DFT results

* monoclinic Zr2TiGeO8 (Cm), biaxially strained by +1% in the (100) plane: DFT-PBEsol (remark: doubtful) m_h* (harmonic average over directions) 7.545 m0
* orthorhombic SnHfSi2O8 (Imm2): DFT (LDA) m_h* (harmonic average over directions) 1.569 m0
* rhombohedral PbGeSeTe (R3m): DFT-PBE m_h* (harmonic average over directions) 0.110 m0
* rhombohedral LiAgTaNbO6 (R3), -1% [1-100] uniaxial strain: DFT-PBEsol (remark: doubtful) m_h* (harmonic average over directions) 1.826 m0
* monoclinic GeSi9 (Cm): LAK m_h* (harmonic average over directions) 0.227 m0
* rhombohedral Li8PbO6 (octalithium plumbate) (R-3), 2.5 GPa: DFT-r2SCAN (remark: doubtful) m_h* (harmonic average over directions) 1.527 m0
* Ge3Si3N8 (C2): DFT-PBE (remark: doubtful) m_h* (harmonic average over directions) 1.429 m0
* CsBaI3 (Pm-3m): DFT-PBE (remark: doubtful) m_h* (harmonic average over directions) 1.681 m0
* CdGeO3 (R-3c), +2% biaxial strain in the (0001) plane: DFT-r2SCAN m_h* (harmonic average over directions) 2.078 m0, total energy per atom referenced to zero strain 11.82 meV atom⁻¹, average of the two in-plane principal stresses (tension taken as positive) 9.096 GPa
* trigonal MgZnO2 (P-3m1), +2.4% strain along the [11-20] axis, no transverse cell relaxation: DFT (LDA) m_h* (harmonic average over directions) 1.252 m0
* tetragonal YBiV2O8 (I-4): DFT-r2SCAN m_h* (harmonic average over directions) 1.512 m0
* monoclinic GeSi2N4 (Cc), -1% [001] uniaxial strain: GFN1-xTB (tight binding) (remark: doubtful) m_h* (harmonic average over directions) 2.771 m0